Crystal & Method & Remark & Result \\
\hline
chalcopyrite AgInTe$_2$(001) deposited on cubic InSb(100), fit 2 & r2SCAN+rVV10 with HSE06 band edges & not checked against measurements & valence offset (film less substrate) -0.14 eV; conduction offset (film less substrate) 0.56 eV \\
chalcopyrite AgInTe$_2$(110) deposited on cubic CdTe(110) & r2SCAN+rVV10 with HSE06 band edges & not checked against measurements & valence offset (film less substrate) 0.27 eV; conduction offset (film less substrate) -0.22 eV \\
cubic ZnS(110) deposited on orthorhombic YF$_3$(010) & r2SCAN+rVV10 with HSE06 band edges & - & valence offset (film less substrate) 4.06 eV; conduction offset (film less substrate) -2.85 eV \\
tetragonal CuInS$_2$(110) deposited on cubic ZnSe(110) & r2SCAN+rVV10 & - & valence offset (film less substrate) 0.68 eV \\
tetragonal K$_2$MgH$_4$(001) deposited on tetragonal CaHI(001) & r2SCAN+rVV10 with HSE06 band edges & - & valence offset (film less substrate) 2.40 eV; conduction offset (film less substrate) 3.09 eV \\
P-3m1 ZrS2(0001) on Pnma GeSe(100) & r2SCAN+rVV10 with HSE06 band edges & - & valence offset (film less substrate) -1.14 eV; conduction offset (film less substrate) -0.80 eV \\
cubic C(100) deposited on trirutile Bi$_2$MgO$_6$(100) & r2SCAN+rVV10 with HSE06 band edges & - & valence offset (film less substrate) 0.67 eV; conduction offset (film less substrate) 4.91 eV \\
tetragonal HgCdTe$_2$(100) [zincblende (110)] deposited on tetragonal Sr$_2$ZnN$_2$(001) & r2SCAN+rVV10 with HSE06 band edges & - & valence offset (film less substrate) -0.68 eV; conduction offset (film less substrate) -1.87 eV \\
cubic GaSb(110) deposited on tetragonal AgInSe$_2$(110) & r2SCAN+rVV10 with dielectric-dependent hybrid r2SCAN band edges & not checked against measurements & valence offset (film less substrate) 1.15 eV; conduction offset (film less substrate) 0.68 eV \\
orthorhombic GeS(100) deposited on paraelectric BaAl$_2$O$_4$(0001) & r2SCAN+rVV10 with HSE06 band edges & - & valence offset (film less substrate) 3.71 eV; conduction offset (film less substrate) -0.23 eV \\
MoSi2-type OsAl$_2$(001) deposited on palmierite-type Ba$_3$V$_2$O$_8$(01-12) & r2SCAN+rVV10 with HSE06 band edges & - & valence offset (film less substrate) 4.13 eV; conduction offset (film less substrate) -0.18 eV \\
tetragonal ZnGeAs$_2$(101) deposited on tetragonal CuInSe$_2$(101), fit 2 & r2SCAN+rVV10 with dielectric-dependent hybrid r2SCAN band edges & this method missed its lab check & valence offset (film less substrate) 0.46 eV; conduction offset (film less substrate) 0.66 eV \\
ferroelectric orthorhombic HfO$_2$(210) deposited on wurtzite-derived Zn$_2$PN$_3$(100) & r2SCAN+rVV10 with HSE06 band edges & - & valence offset (film less substrate) -1.60 eV; conduction offset (film less substrate) 0.23 eV \\
monoclinic SrSiO$_3$(10-1) deposited on tetragonal HgCdTe$_2$(100) [zincblende (110)] & r2SCAN+rVV10 with HSE06 band edges & - & valence offset (film less substrate) -3.17 eV; conduction offset (film less substrate) 2.85 eV \\
cubic Li$_2$AgSb(110) deposited on tetragonal SnO$_2$(100) & r2SCAN+rVV10 with HSE06 band edges & - & valence offset (film less substrate) 3.82 eV; conduction offset (film less substrate) 1.63 eV \\
C2/c ZnSiO3(110) on P2/c ZnWO4(010) & r2SCAN+rVV10 with HSE06 band edges & - & valence offset (film less substrate) -0.43 eV; conduction offset (film less substrate) 0.77 eV \\